When Mg-substituted SiGe (F-43m, 1.56% Mg occupancy on the Ge site, 3.7×10²⁰ cm⁻³) (alloy with chemical order, periodic uncharged dopants, r2SCAN-optimized lattice of the undoped material, site-symmetry group -43m) is calculated with r²SCAN (remark: not checked against measurements), the average first-shell distance around magnesium is 2.527 Å, the displacement Δr of Mg relative to the host lattice site is 0.00 Å, the M_tot per dopant is 0.84 μB and the ⟨dNN⟩ of the replaced atom in the pure host is 2.402 Å.